crystal; symmetry; method; result
Sr2Zn2ZrN4; R-3m; DFT-r2SCAN; magnetic moment 0.00 μ_B/atom
BaCdSi; P6_3/mmc; DFT-r2SCAN; volume per atom 29.9 A^3/atom
Y2AlSi2; Immm; DFT-r2SCAN; B0 92 GPa
WNCl3; P4_2nm; DFT-HSE06; calculated direct gap Eg^dir 2.84 eV
Na2ZrWN4; I-4; DFT-HSE06; calculated Eg 3.68 eV
Ta4WGeC4; P-6m2; DFT-r2SCAN; "volumetric mass density 14.10 g/cm^3; signed distance to the hull of all other phases (positive above) 105 meV atom⁻¹; cohesive energy 7.86 eV/atom; electronic DOS g(EF) 0.37 per eV per atom"
CsCoWCl6; P-6m2; r²SCAN+U+rVV10; "volumetric mass density 3.64 g/cm^3; signed distance to the hull of all other phases (positive above) 52 meV atom⁻¹"
SrAu2O4; I4_1/a; r²SCAN+rVV10; B0 115 GPa